the reactant complex of the gas-phase ligand exchange GeH2Cl2 + AlH3 → GeH3Cl + AlH2Cl, singlet / ωB97X-D3(BJ) / r_Ge–Cl (bond cleaved in the reaction): 2.20 Å / Mayer bond order of the reaction's scissile Ge–Cl bond: 0.82 / r_Al–H (bond cleaved in the reaction): 1.61 Å / Mayer bond order of the reaction's scissile Al–H bond: 0.82 / separation of the germanium and hydrogen atoms between which the reaction forms a bond: 2.52 Å / Mayer bond order of the new Ge–H bond made by the reaction: 0.12